First-principles data

1. hexagonal Hf4AuCuC2 (P-6m2): DFT (r2SCAN) volumetric mass density 13.15 g/cc, mean nearest-neighbor separation 2.420 Å, lattice parameter a 3.269 Å, lattice parameter c 13.63 Å, average of the 12 shortest interatomic distances from the Cu site 3.016 Å